Simulation summary

orthorhombic scandium palladium telluride (Sc₇Pd₂Te₂) [Imm2, No. 44] by DFT (PBEsol) -> energy of formation -0.8 eV/atom
orthorhombic intermetallic ZrSc₂Pt₃In₃ [Amm2, No. 38] by r2SCAN meta-GGA -> volume 19 Å³/atom
trigonal MoSn₂S₄Se₂ [P-3m1, No. 164] by rev-vdW-DF2 -> energy of formation -0.4 eV/atom
triclinic ordered ZnTe₀.₄S₀.₂Se₀.₄ [P1, No. 1], P1-type order, 67% pairs of dissimilar atoms by GW (G0W0@r2SCAN) -> computed band gap 2.6 eV